NH2/NH-terminated amorphous Si3N4 (4.3 NH2/nm², 4.3 NH/nm²), reaction [C2H3O2]* + Hf(NEtMe)4 → NEtMe* + [C2H3O2]Hf(NEtMe)3 (Hf(NEtMe)4 = tetrakis(ethylmethylamido)hafnium) at a full inhibitor layer of acetic acid (bound by AcOH + NH2* → C2H3O2* + NH3; 4.3 per nm²), less one molecule per cell,, lateral cell area: 1.16 nm² by r²SCAN+rVV10 (remark: not checked against measurements; its edge-sharing tetrahedra may be unusually reactive; one patch of a glass that a learned potential made; the slab has a lower form) -> reaction energy (from the separated reactants to the adsorbed products) -1.67 eV, reaction energy (from the separated reactants to the separated products) -0.74 eV
reaction Al(Me-amd)* → Al* + Me-amd* on Al-terminated θ-CuAl2(001) precovered with 10.9 Al per nm², 1.46 nm² cell, Me-amd: N,N'-dimethylacetamidinate by RPBE//rev-vdW-DF2 (remark: this method puts whole depositions too far uphill; the surface itself rearranges; an adsorbed state may be short-lived) -> reaction energy (each species adsorbed separately) 0.08 eV
the reaction RuO(dmpd)* → RuO* + dmpd* on Ru(0001), dmpd: 2,4-dimethylpentadienyl by optB88-vdW//rev-vdW-DF2 (remark: this method puts whole depositions too far uphill) -> reaction energy (each species adsorbed separately) 0.06 eV
(110) surface of niobium carrying 0.8 F per nm² on the terrace, etch step *NbF + *F → NbF2(g) (the Nb is an adatom, and takes F from the terrace), lateral cell area of 1.23 nm² by rev-vdW-DF2//r²SCAN+rVV10 (remark: not checked against measurements) -> reaction energy (to the adsorbed products, before desorption) -0.42 eV
bare cubic TaN(100), distorted, reaction H2 → H* + H* (with one H going to the surface's N), lateral cell area: 1.54 nm² by r²SCAN+rVV10 (remark: not checked against measurements; a structure isn't fully relaxed; the ideal slab's distortion is peculiar to this cell) -> reaction energy (from the separated reactants to the adsorbed products) -0.54 eV
bare (0001) face of cobalt, reaction BuPO3H2 → C4H10O3P* + H* (by C-H scission; BuPO3H2 = butylphosphonic acid), lateral cell area: 1.47 nm² by r²SCAN+rVV10 (remark: not checked against measurements) -> reaction energy (from the separated reactants to the adsorbed products) -1.42 eV
the reaction CH3CH* → CH3* + CH* on Co/Si-terminated CoSi(100) by RPBE//rev-vdW-DF2 (remark: not checked against measurements) -> reaction energy (each species adsorbed separately) 0.24 eV
bare (110) face of tungsten, reaction MoCl5 → MoCl4* + Cl* at a full inhibitor layer of butanethiol (bound by BuSH → C4H9* + S* + ½ H2; 2.7 per nm²), lateral cell area: 1.48 nm² by optB88-vdW//r²SCAN+rVV10 (remark: not checked against measurements; the inhibitors move aside, over an unknown barrier) -> reaction energy (from the separated reactants to the adsorbed products) -4.56 eV
a-HfO2 slab with 6.7 surface OH per nm², reaction MoO2Cl2 → MoO2Cl* + Cl* at a full inhibitor layer of (dimethylamino)trimethylsilane (bound by SiMe3(NMe2) + H* → SiC3H9* + C2H7N; 2.5 per nm²), lateral cell area: 1.19 nm² by HSE06-D3(BJ)//r²SCAN+rVV10 (remark: not checked against measurements; in the adsorbed product the ligand only bridges to the surface; one patch of a glass that a learned potential made) -> reaction energy (from the separated reactants to the adsorbed products) -0.76 eV
fragmentation of cyclo[C(CH2CH3)(SiCl2)CHCHCHCH] into EtCp and SiCl2 (all species adsorbed) on the (100) plane of delta-phase Ni2Si (Ni termination, axes ordered b < a < c) by r²SCAN+rVV10//rev-vdW-DF2 (remark: not checked against measurements) -> reaction energy (each species adsorbed separately) -0.22 eV
bare (110) face of molybdenum, reaction MoCl5 → MoCl4* + Cl* at a full inhibitor layer of N,N-dimethylaniline (bound by PhNMe2 → C8H10N* + ½ H2; 2.0 per nm²), less one molecule per cell,, lateral cell area: 1.54 nm² by optB88-vdW//r²SCAN+rVV10 (remark: not checked against measurements; other bonds change too) -> reaction energy (from the separated reactants to the adsorbed products) -7.08 eV
CF3C(O)CO* dissociation to CC(CF3)O* + O* at the (211) surface of rhodium by optB88-vdW//rev-vdW-DF2 (remark: not checked against measurements) -> reaction energy (each species adsorbed separately) -0.45 eV
rutile TiO2(110) slab chlorinated to 2.6 terminal Cl and 2.6 bridging Cl per square nanometer, etch step *TiCl + *O + HF(g) + HF(g) → *TiCl-F + *O-H + HF(g) (HF splitting its H-F bond over TiCl and O, with a second HF as the proton's relay), lateral cell area of 1.15 nm² by HSE06-D3(BJ)//r²SCAN+rVV10 (remark: not checked against measurements; includes the strain of a crowded layer; other bonds change too; sensitive to the slab's thickness; the product isn't quite the equation's) -> reaction energy (from the separated reactants to the separated products) -1.12 eV, reaction energy (from the separated reactants to the adsorbed products, before desorption) -1.72 eV, desorption energy of the gaseous product 0.60 eV
reaction cyclo[C(CH2CH3)CH2CH2CHCH]* → EtCpH* + H* on Ir(211), EtCpH: 1-ethylcyclopentadiene by rev-vdW-DF2 (remark: not checked against measurements) -> reaction energy (each species adsorbed separately) -0.79 eV
fragmentation of Ru(CH3CH(CH2)CH3)F4 into RuF4 and CH3CH(CH2)CH3 (all adsorbed) on the aluminum-terminated (100) facet of RuAl by rev-vdW-DF2 (remark: this method puts whole depositions too far uphill) -> reaction energy (each species adsorbed separately) -0.30 eV
model SiOCH: methylated a-SiO2, 2.8 Si-CH3 nm⁻², 1.4 OH nm⁻², reaction O-H* + Si(OH)(OtBu)3 → O-Si(OtBu)3* + H2O (Si(OH)(OtBu)3 = tris(tert-butoxy)(hydroxy)silane), lateral cell area: 1.45 nm² by optB88-vdW//r²SCAN+rVV10 (remark: not checked against measurements; one patch of a glass that a learned potential made; the slab may have a lower form) -> reaction energy (from the separated reactants to the adsorbed products) -1.34 eV, reaction energy (from the separated reactants to the separated products) -0.98 eV, desorption energy of the gaseous product 0.36 eV
bare TiN(100), reaction Mo(MeCp)(CO)2(NO) → Mo(MeCp)(CO)(NO)* + CO* (Mo(MeCp)(CO)2(NO) = dicarbonyl(methylcyclopentadienyl)(nitrosyl)molybdenum), 1.16 nm² cell by r²SCAN+rVV10 (remark: not checked against measurements) -> reaction energy (from the separated reactants to the adsorbed products) -1.93 eV
reaction Co(tmeda)Cl* + Al(CH3)3Cl* → Co(tmeda)(CH3)Cl* + Al(CH3)2Cl* on Al/Co-terminated CoAl(110), tmeda: tetramethylethylenediamine by rev-vdW-DF2 (remark: this method puts whole depositions too far uphill) -> reaction energy (each species adsorbed separately) -0.32 eV
dissociation of adsorbed SiClI2 into adsorbed SiI2 and an adsorbed Cl atom on Si-terminated PtSi(011) (axes b < a < c) by optB88-vdW//rev-vdW-DF2 (remark: not checked against measurements; a bond is so stretched that an adsorbate may be little more than its pieces) -> reaction energy (each species adsorbed separately) -0.20 eV
bare NiAl(110), etch step XeF2(g) → F (on 1 Al) + XeF (on 1 Ni) (XeF2 breaking its Xe-F bond), 0.92 nm² cell by RPBE//r²SCAN+rVV10 (remark: not checked against measurements) -> reaction energy (from the separated reactants to the product) -1.96 eV
reaction SiHN(CH3)2* → N(CH3)2* + SiH* on Si/Ti-terminated C54-TiSi2(131) (axes a < b < c) by optB88-vdW//rev-vdW-DF2 (remark: not checked against measurements) -> reaction energy (each species adsorbed separately) 0.05 eV
reaction TaI* + H* → Ta* + HI* on Al-terminated Al3Ta(110) by RPBE//rev-vdW-DF2 (remark: this method puts whole depositions too far uphill) -> reaction energy (each species adsorbed separately) 1.96 eV
otherwise clean Ge(001)-2×1 at ε∥ = −1.5%, reaction BH2* → BH* + H* (decomposition of an adsorbed fragment; the group's H moves to a surface Ge atom that is three or more bonds from its site, and its B atom bonds to a surface Ge atom that is two bonds from its site) at the two atoms of one dimer (Ge-BH2 and Ge-H), 2.48 nm² slab cell by HSE06-D3(BJ)//r²SCAN+rVV10 (remark: not checked against measurements; the surface rearranged as it relaxed) -> reaction energy (to the product, at the best site found) 0.58 eV
reaction Hf(N(CH3)2)2(NH3)* → Hf(N(CH3)2)2(NH2)* + H* on Hf/N-terminated HfN(100) by RPBE//rev-vdW-DF2 (remark: this method puts whole depositions too far uphill; the program warned about an electronic state) -> reaction energy (each species adsorbed separately) -0.69 eV
SiCl3N(C(CH3)(NCH3))(CH3)* → Me-amd* + SiCl3* on the Ni/Si-terminated NiSi(111) surface, Me-amd: N,N'-dimethylacetamidinate by rev-vdW-DF2 (remark: not checked against measurements; a lower, chelated state may have been missed) -> reaction energy (each species adsorbed separately) -1.39 eV
bare Cu(111), reaction [CH3O3S]* + Ru(EtCp)2 → EtCp* + [CH3O3S]Ru(EtCp) (Ru(EtCp)2 = bis(ethylcyclopentadienyl)ruthenium) at a full inhibitor layer of methanesulfonic acid (bound by MeSO3H → CH3SO3* + ½ H2; 5.4 per nm²), 1.48 nm² cell by optB88-vdW//r²SCAN+rVV10 (remark: not checked against measurements; a surface atom is drawn up, over an unknown barrier; the reference layer relaxed to a lower form) -> reaction energy (from the separated reactants to the separated products) 2.54 eV
otherwise H-terminated Si(001)-(2×1) with rebonded SB steps, reaction BH3(g) → BH2* + H* (dissociative adsorption) at two neighbouring rebonded atoms at a step's foot (bare Ge and bare Ge), 4.73 nm² slab cell by RPBE//r²SCAN+rVV10 (remark: not checked against measurements) -> reaction energy (from the separated reactants to the product) -1.36 eV
*Si3H8 → *SiH3SiHSiH3 + *H on t-MoSi2(112) (tetragonal phase, Si-terminated) by r²SCAN+rVV10//rev-vdW-DF2 (remark: not checked against measurements) -> reaction energy (each species adsorbed separately) -1.37 eV
reaction Ir(CH3C(O)CHC(CH2)O)(CO)2* → Ir(CO)2* + CH3C(O)CHC(CH2)O* on Si-terminated IrSi(011) (axes b < a < c) by r²SCAN+rVV10//rev-vdW-DF2 (remark: this method puts whole depositions too far uphill; a bond is so stretched that an adsorbate may be little more than its pieces) -> reaction energy (each species adsorbed separately) -1.48 eV
a-MoO3 surface (4.1 OH nm⁻²) representing the native oxide of molybdenum, reaction [C4H9O3P]H* + MoO2Cl2 → [C4H9O3P]MoO2Cl* + HCl at a full inhibitor layer of butylphosphonic acid (bound by BuPO3H2 + OH* → PC4H10O3* + H2O; 3.4 per nm²), less one molecule per cell,, lateral cell area: 1.46 nm² by rev-vdW-DF2//r²SCAN+rVV10 (remark: not checked against measurements; one patch of a glass that a learned potential made; the reference layer relaxed to a lower form) -> reaction energy (from the separated reactants to the adsorbed products) -0.39 eV
reaction Mo((CH3)3CN)(NH3)* → Mo((CH3)3CN)(NH2)* + H* on Mo/N-terminated β-Mo2N(001) by rev-vdW-DF2 (remark: this method puts whole depositions too far uphill; the program warned about an electronic state) -> reaction energy (each species adsorbed separately) -1.47 eV
COOH* → CO2* + H* on the Si-terminated NbSi2(10-12) surface by rev-vdW-DF2 (remark: not checked against measurements; the surface itself rearranges) -> reaction energy (each species adsorbed separately) -0.24 eV